Task: estimate the r2SCAN+rVV10 result for the (001) surface of HfSe in I41md.
Answer: surface energy σ 1.72 J/m²

Q: What does DFT (PBEsol) give for the (310) surface of Sr2ThSi4O12 in P4/nbm (remark: may be polar)?
A: The surface energy σ is 1.32 J/m².

Task: estimate the DFT (r2SCAN) result for the (110) surface of GaAs3O9 in Cc.
Answer: surface energy σ 0.73 J/m²

Q: What does DFT (r2SCAN) give for the (103) CuNb$_{3}$ surface in P4/nmm?
A: The surface energy σ is 2.33 J/m².

Q: What does DFT (r2SCAN) give for the (010) Zn$_{23}$AgO$_{24}$ surface in C2/m (remark: may be polar)?
A: The surface energy σ is 0.78 J/m².

Q: What does DFT (r2SCAN) give for the (111) Ta$_{10}$C$_{9}$ surface in C2/m?
A: The surface energy σ is 3.06 J/m².

Task: estimate the DFT (r2SCAN) result for the (011) Ta$_{3}$ZnBa$_{3}$KN$_{8}$ surface in P2$_{1}$/c.
Answer: surface energy σ 1.11 J/m²

Q: What does DFT (r2SCAN) give for the (001) NbZr$_{2}$CN$_{2}$ surface in I4/mmm?
A: The surface energy σ is 1.16 J/m².

Task: estimate the DFT (r2SCAN) result for the (215) Re$_{5}$Nb$_{3}$Ta$_{2}$ surface in P4/mmm.
Answer: surface energy σ 3.47 J/m²

Q: What does DFT (r2SCAN) give for the (101) CoTiSi surface in Pnma?
A: The surface energy σ is 2.28 J/m².

Task: estimate the DFT (r2SCAN) result for the (010) Ti$_{3}$BO surface in Pmn2$_{1}$.
Answer: surface energy σ 2.44 J/m²

Q: What does DFT (r2SCAN) give for the (001) HfGe$_{2}$ surface in Amm2?
A: The surface energy σ is 0.91 J/m².